## wurtzite GaN (space group P63mc), (10-10) surface
band alignment in G0W0 (on r²SCAN's bands) results
E_CBM − E(H⁺/H₂) at pH 7 (G0W0, vacuum energy scale): 0.56 eV
E(O2/H2O) − E_VBM (G0W0, pH 7): 1.76 eV
limiting overpotential available for splitting neutral water at the most stable facet from one-shot GW: 0.56 eV

## (100)-oriented monoclinic GeSe₃ surface (space group P2₁/m, monoclinic)
band alignment in G0W0 (on r²SCAN's bands) results
remark: about 0.5 eV less on a face of like energy; the crystal distorts in a learned potential
E_CBM − E(H⁺/H₂) at pH 7 (G0W0, vacuum energy scale): -0.36 eV
limiting overpotential available for splitting neutral water at the most stable facet from one-shot GW: -0.36 eV

## tetragonal bismuth oxyselenide (Bi₂O₂Se) (space group I4/mmm, tetragonal), (001) surface
band alignment in G0W0 (on r²SCAN's bands) results
remark: about 1.1 eV more on a face of like energy
E_CBM − E(H⁺/H₂) at pH 7 (G0W0, vacuum energy scale): -0.84 eV

## (001)-oriented orthorhombic Sm₂BaS₄ surface (space group Pnma, orthorhombic)
band alignment in G0W0 (on r²SCAN's bands) results
remark: about 1.5 eV more on a face of like energy
E_CBM − E(H⁺/H₂) at pH 7 (G0W0, vacuum energy scale): 0.25 eV